compound & symmetry & case & theory & remark & result \\
\hline
AgAuZnGeSe4 & I-4 & - & LDA & doubtful: the cell and its end members may not have kept one structure & excess enthalpy over a mechanical mixture of I-4 Ag2ZnGeSe4 and I-4 Au2ZnGeSe4 0.498 meV/atom \\
BeCdHg2Te4 & P-42m & - & PET-OMAD-S+D3(BJ) (machine-learned potential) & - & bulk modulus B 50 GPa \\
InB4As2P3 & R3m & - & TASK & - & density of states within about 0.2 eV of the Fermi energy 0.157 states/eV per atom \\
tetragonal Zr2Rh2AsP & P-4m2 & - & PBEsol & - & volume per atom 18 A^3/atom \\
tetragonal ScIn2AlN4 & I-4 & - & CAM-B3LYP & - & theoretical min. direct gap 5.932 eV \\
1T-VS2 & P-3m1 & shear strain of +3.38% between the [11-20] and [0001] directions & r²SCAN & - & density of states within about 0.2 eV of the Fermi energy 0.337 states/eV per atom; avg. Fermi velocity vF 1.499 10⁵ m/s; degree of spin polarisation around EF 69.49 %; highest spin moment of any atom 1.092 μ_B \\
hexagonal Nb4B2SnSb & P-6m2 & - & PBEsol & - & ΔHf -0.5 eV atom⁻¹ \\
tetragonal Zr4CuAg & P4/mmm & - & HSE06 & without LO-TO splitting & highest-frequency Γ mode without LO–TO splitting 211 1/cm \\
cubic CaPdAu4 & F-43m & - & HSE06 & - & density of states within about 0.2 eV of the Fermi energy 0.182 states/eV per atom \\
Ta6O & C2/m & +2.4% biaxial strain in the (001) plane, other dimensions held & r²SCAN & - & density of states within about 0.2 eV of the Fermi energy 0.503 states/eV per atom; strain-induced change in total energy 28.09 meV/atom; direction-averaged in-plane stress σip (positive for tension) 10.92 GPa \\
Cu2InAlSe4 & I-4 & - & LDA & - & volume per atom 22 A^3/atom \\
Ga5AlP5As & P3m1 & - & MS0 & - & volume per atom 21 A^3/atom \\
monoclinic CuVO3 & Cm & - & PBEsol & - & ΔHf -1.7 eV atom⁻¹ \\
orthorhombic LaTaN2O & Fmm2 & - & SCAN & - & volume per atom 13 A^3/atom \\
RhCu4Al3 & P3m1 & - & PBEsol & - & volume per atom 13 A^3/atom \\
KRbBi2S4 & C2 & - & DSH & - & theoretical min. direct gap 3.180 eV \\
monoclinic ZrTiNb4Mo6 & C2/m & - & PBEsol & without LO-TO splitting & highest-frequency Γ mode without LO–TO splitting 257 1/cm \\
tetragonal KSr2AsO & P4/mmm & - & PBEsol & - & theoretical min. direct gap 0.571 eV \\
cubic AlN & Fm-3m & (111) in-plane biaxial strain of -1% & PBEsol & - & strain-induced change in total energy 3.891 meV/atom; direction-averaged in-plane stress σip (positive for tension) -7.540 GPa \\
tetragonal Ta3TiW4 & P4/mmm & - & HSE06 & - & lowest zone-center optical phonon frequency (negative if imaginary) 46.35 1/cm \\
hexagonal Hf2CP & P63/mmc & - & LAK & - & theoretical energy band gap 0.0 eV \\
rhombohedral SrAgIn2 & R3m & - & r²SCAN & - & phonon contribution to the basal-plane electrical resistivity at 300 K 19.29 μΩ cm; phonon-limited electrical resistivity ρc at 300 K 41.92 μΩ cm; λe-ph 0.492; electron mean free path λ (300 K) 9.100 nm \\
monoclinic Li2Mg2AlGaO6 & C2 & - & HSE06 & - & volume per atom 9 A^3/atom \\
InGaAlAs3 & P3m1 & -3% uniaxial strain along [0001] & SCAN0 & - & theoretical min. direct gap 1.788 eV \\
orthorhombic Cs2TlPO4 & Imm2 & - & mTASK & doubtful & directionally averaged hole effective mass (harmonic mean) 3.729 m_e \\
tetragonal Ba4Zr3O10 & I4/mmm & - & MACE-MPA-0 (machine-learned potential) & without LO-TO splitting & highest-frequency Γ mode without LO–TO splitting 702 1/cm \\
tetragonal Al2SbBi & I-42d & - & r²SCAN & - & theoretical min. direct gap 1.025 eV \\
BaSrAuAg & F-43m & - & HSE06 & - & bulk modulus B 29 GPa \\
orthorhombic Ga3PAsSb & C2221 & - & r²SCAN & - & directionally averaged hole effective mass (harmonic mean) 0.151 m_e \\
rhombohedral NiZrF6 & R-3m & same cell size and shape as PdZrF6 & r²SCAN & doubtful: it relaxed to a cell whose proportions differ from the given one's by over 8% & total magnetic moment per atom 0.2 μB per atom \\
orthorhombic In6PAs5 & C222 & - & r²SCAN+D3(BJ)-ATM & - & volume per atom 28 A^3/atom \\
trigonal NbSn3S8 & P-3m1 & - & HSE06+D3(BJ) & - & bulk modulus B 45 GPa \\